Simulation summary

crystal; symmetry; functional; highest mode slope [cm-1/GPa]; highest mode Gruneisen parameter; least Gruneisen parameter of modes from 50 cm-1; bulk modulus [GPa]
Mg6Se5S; C2/m; r2SCAN; 4.7; 0.94; 0.2; 68